Simulation summary

Mg$_{4}$AuCu (space group I422); r2SCAN+rVV10; DOS near E$_{F}$ (about ±0.4 eV) 0.338 states/eV per atom
IrCoCuSi (space group F$\bar{4}$3m), neutral copper-on-iridium antisite defect ($\mathrm{Cu_{Ir}}$), cell size N$_{atoms}$ = 32; DFT-r2SCAN; DOS near E$_{F}$ (about ±0.4 eV) 0.527 states/eV per atom
Ba$_{4}$CuAgAu$_{2}$O$_{8}$ (space group I4/mmm); GAM; DOS near E$_{F}$ (about ±0.4 eV) 0.891 states/eV per atom; Ba$_{2}$CuAuO$_{4}$–Ba$_{2}$AgAuO$_{4}$ mixing energy (P4/mmm endmembers as reference) -6.350 meV atom⁻¹
TaNbPt$_{6}$ (space group Pmm2); DFT-PBEsol; DOS near E$_{F}$ (about ±0.4 eV) 0.566 states/eV per atom; TaPt$_{3}$–NbPt$_{3}$ mixing energy (Pmmn endmembers as reference) -0.237 meV atom⁻¹
Mg$_{5}$Rh$_{2}$Pt (space group Pbam), neutral rhodium-on-platinum antisite defect ($\mathrm{Rh_{Pt}}$), cell size N$_{atoms}$ = 32; HISS; DOS near E$_{F}$ (about ±0.4 eV) 0.276 states/eV per atom
Sc3Pd2Zn3 (space group P-62m), neutral Zn interstitial, 24-atom cell; DFT-r2SCAN; DOS near E$_{F}$ (about ±0.4 eV) 0.583 states/eV per atom
Ti$_{6}$InBi (space group Amm2), neutral titanium-on-indium antisite defect ($\mathrm{Ti_{In}}$), cell size N$_{atoms}$ = 32; DFT-HSE06; DOS near E$_{F}$ (about ±0.4 eV) 0.795 states/eV per atom
In3Sn (space group Pm-3m), neutral In vacancy, 32-atom cell; HSEsol (remark: doubtful); DOS near E$_{F}$ (about ±0.4 eV) 0.475 states/eV per atom